At the HSE12s level, a (110)-oriented CoZr4 surface (space group Ibam) (10.9 Å film) shows a vacuum work function of 3.14 eV.

According to DFT-PBEsol, the (010) surface of Sr3In4Ge2 (space group C2/m) (9.2 Å film) has a vacuum work function of 3.74 eV.

At the hybrid DFT (HSE06) level, the (110) surface of MgInBi (space group F-43m) (9.9 Å film) (remark: doubtful) shows a vacuum work function of 3.86 eV.

At the DFT-PBEsol level, the (11-20) surface of BaSrAu4 (space group P6/mmm) (4.8 Å film) (remark: doubtful) shows a vacuum work function of 4.15 eV.

At the DFT (r2SCAN) level, a (100)-oriented Si2TaZr2 surface (space group P4/mbm) (17.1 Å film) shows a vacuum work function of 3.70 eV.

According to DFT (LDA), a (10-10)-oriented AgCuNiSn surface (space group R-3m) (6.3 Å film) has a vacuum work function of 4.65 eV.

According to r2SCAN+rVV10, a (110)-oriented CoInRhSc surface (space group F-43m) (4.4 Å film) has a vacuum work function of 4.00 eV.

At the DFT (r2SCAN) level, a film, in (001) orientation, of RhTi (about 8 Å thick) shows a vacuum work function of 4.44 eV.

According to DFT-PBEsol, a (110)-oriented B2 AuTm surface (7.5 Å film) has a vacuum work function of 3.13 eV.

At the DFT-PBEsol level, a (110)-oriented AgCu2Pt surface (space group P4/mmm) (3.9 Å film) (remark: doubtful) shows a vacuum work function of 5.15 eV.

At the DFT-PBEsol level, a (10-10)-oriented C14 TiZn2 surface (space group P63/mmc) (4.3 Å film) shows a vacuum work function of 4.21 eV.

At the DFT (r2SCAN) level, a (100)-oriented CHf5N4 surface (space group C2/m) (13.9 Å film) shows a vacuum work function of 3.94 eV.